| crystal | case | functional | remark | result |
|---|---|---|---|---|
| gas-phase reaction BMe2(Me-amd) → BMe(Me-amd) + Me | Me-amd: N,N'-dimethylacetamidinato | a collision-limit estimate on ωB97M-V//PBE0-D3(BJ) | not checked against measurements | log10 of the upper-bound first-order rate constant (s⁻¹) in the high-pressure limit at 200 °C -18.5; log10 of the upper-bound first-order rate constant (s⁻¹) in the high-pressure limit at 300 °C -12.0; log10 of the upper-bound first-order rate constant (s⁻¹) in the high-pressure limit at 400 °C -7.4 |
| pair of neutral Rh and Os atoms in vacuum | lowest electronic state found, relative to the separate atoms | scalar-relativistic CCSD(T) | not checked against measurements; lacks spin-orbit coupling, which matters here | pair potential V(r) at r = 1.8 Å 0.720 eV |